{"formula": "Hf1 Se12 Sn3 Zr2", "case": "nanosheet", "xc": "SevenNet-0 (machine-learned potential)", "enthalpy of mixing from the two-dimensional end members HfSnSe4 and ZrSnSe4 of the same structure type [meV atom⁻¹]": 0.130}